Simulation summary

With LAK on r²SCAN geometries, we obtain for an O atom (of a hydroxyl; neighbours Zn at 2.01 Å (which has 4 O), In at 2.28 Å (6 O), In at 2.30 Å (5 O); H at 0.987 Å; 0.99 Å from the defect) at interstitial H (charge +1; as a hydroxyl; nearest metals Zn at 2.4 Å, In at 2.6 Å, In at 2.7 Å, Zn at 2.9 Å and Zn at 3.0 Å) in amorphous InGaZnO4 (cooled at 3 K/ps) (remark: such values missed their lab check; a learned potential made the glass) a ¹⁷O NMR quadrupolar coupling parameter C_Q of -5.37 MHz and an EFG asymmetry parameter η of 0.25.